Relaxed structures from a DFT study of the aqueous cleavage of the Ge-Ge bond of GeH2(GeH3)-GeH3 (a cluster model of germanium) by HF; 1 further explicit water

They can include metastable forms and fragments. Learned potentials proposed many of the starting structures.

The reactants' complex (1 F, 3 Ge, 11 H and 1 O atoms, singlet), relaxed in B3LYP-D4 in a continuum of water:
16
pbc="F F F"
Ge -0.041 -0.712 -2.195
Ge -1.448 -0.319 -0.246
Ge -1.11 1.913 0.668
F 1.422 -2.171 2.52
O 2.15 -0.296 1.077
H -0.325 0.338 -3.289
H -0.28 -2.115 -2.793
H 1.456 -0.607 -1.823
H -1.153 -1.38 0.836
H -2.93 -0.477 -0.654
H -1.417 2.987 -0.396
H -2.013 2.167 1.893
H 0.358 2.106 1.116
H 1.692 -1.421 1.936
H 1.602 0.496 1.216
H 2.037 -0.509 0.135

The products' complex (1 F, 3 Ge, 11 H and 1 O atoms, singlet), relaxed in B3LYP-D4 in a continuum of water:
16
pbc="F F F"
Ge 1.933 0.957 0.261
Ge 0.696 0.774 -1.829
Ge -1.038 -2.242 0.629
F -0.991 1.383 -1.457
O -1.685 1.66 1.229
H 1.271 0.093 1.343
H 3.37 0.468 0.004
H 1.956 2.431 0.698
H 0.423 -0.642 -2.362
H 1.128 1.73 -2.955
H -1.819 -3.558 0.802
H -1.705 -1.392 -0.464
H -1.047 -1.468 1.959
H -1.449 0.809 1.628
H 0.413 -2.553 0.227
H -1.457 1.551 0.285
